crystal  system  method  remark  thermochemical threshold energy at 0 K [eV]
electron-induced dipolar dissociation of gaseous GeHI into I⁻ and GeH⁺  -  B2GP-PLYP-D3(BJ)//ωB97X-D3(BJ)  not checked against measurements  7.65
gas-phase dissociative ionization e⁻ + AlMe(hfac) → Al(hfac)⁺ + CH3 + 2 e⁻  hfac: hexafluoroacetylacetonato  r2SCAN-D4//ωB97X-D3(BJ)  not checked against measurements  10.62
dissociation of an isolated PbOF molecule into PbO and F⁻ upon capture of a free electron  -  CCSD(T)//ωB97X-D3(BJ)  not checked against measurements  -0.76
gas-phase dissociative electron attachment e⁻ + Ru(dmpd) → Ru⁻ + dmpd  dmpd: 2,4-dimethylpentadienyl  ωB97M-V//ωB97X-D3(BJ)  not checked against measurements; an atom's spin-orbit lowering may be too small  2.10
gas-phase ion-pair formation e⁻ + InMe2Cl → InMe2⁺ + Cl⁻ + e⁻  -  CCSD(T)//ωB97X-D3(BJ)  not checked against measurements  6.65
the gas-phase dissociative ionization e⁻ + Hmmp → (CH3)2COH + CH2OMe⁺ + 2 e⁻  parent molecule: 1-methoxy-2-methyl-2-propanol  PBE0-D3(BJ)//ωB97X-D3(BJ)  -  10.40
the gas-phase dissociative electron attachment e⁻ + Al(OH2) → Al⁻ + H2O  -  PBE0-D3(BJ)//ωB97X-D3(BJ)  not checked against measurements; a structure keeps a stray imaginary mode; the neutral has a lower form  -0.13
gas-phase dissociative ionization e⁻ + ZnEt(nPr) → ZnEt + nPr⁺ (rearranged) + 2 e⁻  -  CCSD(T)//ωB97X-D3(BJ)  not checked against measurements  10.27
the gas-phase dissociative electron attachment e⁻ + HNO3 → NO3 + H⁻  parent molecule: nitric acid  ωB97M-V//ωB97X-D3(BJ)  not checked against measurements  3.67
gas-phase dissociative ionization e⁻ + TiCl2(OEt) → TiCl2 + OEt⁺ (rearranged) + 2 e⁻  -  PBE0-D3(BJ)//ωB97X-D3(BJ)  not checked against measurements  10.80
gas-phase dissociative electron attachment e⁻ + Ru(PhEt) → Ru⁻ + PhEt  PhEt: ethylbenzene  B2GP-PLYP-D3(BJ)//ωB97X-D3(BJ)  not checked against measurements; an atom's spin-orbit lowering may be too small  1.28
gas-phase electron-impact dissociative ionization ZnCl2(NH3) + e⁻ → NH3⁺ + ZnCl2 + 2e⁻  -  B2GP-PLYP-D3(BJ)//ωB97X-D3(BJ)  not checked against measurements  10.91
gas-phase dissociative ionization e⁻ + YCl3(NHMe2) → YCl3 + HNMe2⁺ + 2 e⁻  -  PBE0-D3(BJ)//ωB97X-D3(BJ)  not checked against measurements  9.72
gas-phase dissociative electron attachment e⁻ + Ru(acac)(CO) → Ru(acac)⁻ + CO  acac: acetylacetonato  ωB97M-V//ωB97X-D3(BJ)  not checked against measurements  1.71
the gas-phase dissociative ionization e⁻ + 4-FC6H4NH2 → C6H5FN (SMILES [NH]c1ccc(F)cc1) + H⁺ + 2 e⁻  parent molecule: 4-fluoroaniline  B2GP-PLYP-D3(BJ)//ωB97X-D3(BJ)  this method's mean absolute error is over its lab check's limit; spin-contaminated  17.51
gas-phase dissociative ionization e⁻ + SiMe2(OSiMe3)2 → SiMe2(OSiMe3)⁺ + OSiMe3 + 2 e⁻  parent molecule: octamethyltrisiloxane  B2GP-PLYP-D3(BJ)//ωB97X-D3(BJ)  not checked against measurements  11.83